First-principles data

formula & case & method & remark & result \\
\hline
SiO2(101) (α-cristobalite, 4.9 single silanols/nm²) & reaction O-SiH2(NHtBu)* + NH3 → O-SiH(NH2)(NHtBu)* + H2 (co-reactant's ligand exchange; following O-H* + SiH2(NHtBu)2 → O-SiH2(NHtBu)* + tBuNH2; the grafted Si is bonded to one O of the surface), 1.63 nm² cell & HSE06-D3(BJ)//r2SCAN+rVV10 with a ωB97M-V cluster correction & not checked against measurements & ΔE_ads of the pre-reaction complex (negative when bound) -0.69 eV; reaction energy from separated reactants to separated products -0.71 eV \\
F-terminated Si(110) (one F per surface Si atom) & etch step (*Si)(*SiF)2SiF + HCl(g) → (*Si)(*SiF)SiClF + *SiHF (HCl breaking the Si-Si chain bond), 1.25 nm² cell & HSE06-D3(BJ)//r2SCAN+rVV10 & not checked against measurements & ΔE_ads prior to reaction (< 0 when bound) -0.18 eV; ΔE (separated reactants → product) 0.19 eV \\